cubic BaSrMnTeO6 (F-43m, #216); r²SCAN (remark: not the ground state; doubtful: the cell and its end members may not have kept one structure); mixing enthalpy with respect to Fm-3m Ba2MnTeO6 and Fm-3m Sr2MnTeO6 6.163 meV/atom